First-principles data

Within r2SCAN+rVV10, zinc blende ZnS doped with 8.33% Ca on the cation sites (zero stress, one Zn$_{44}$Ca$_4$S$_{48}$ special quasirandom structure (SQS)) is found to have an effective coordination number of Zn of 4.0, a mean bond length of Zn of 2.333 Å, an effective coordination number of Ca of 4.0, a mean bond length of Ca of 2.642 Å, an effective coordination number of S of 3.9 and a mean bond length of S of 2.344 Å.

a (110) superlattice of rock-salt MgO and ZnO (2 and 1 cation planes in turn, stress-free, space group Immm) was studied in r2SCAN+rVV10 (remark: not checked against measurements), where its effective coordination number of Zn equals 6, its largest displacement of Zn from its ideal site equals 0.00 Å and its largest displacement of O from its ideal site equals 0.04 Å.